Calculated properties

Task: estimate the PBEsol+DMFT at 600 K, paramagnetic result for CrNa2O3 (space group C2/m) (double counting: following, kelvin: 600).
Answer: paramagnetic DFT+DMFT gap 0.0 eV, correlation-induced mass enhancement calculated with DMFT 4.9, γ_DMFT per f.u. 73.0 mJ/(mol K²), maximum single-axis long-lived local moment of the paramagnetic phase from DMFT 2.0 Bohr magnetons and largest instantaneous local magnetic moment along one axis from DMFT 2.35 Bohr magnetons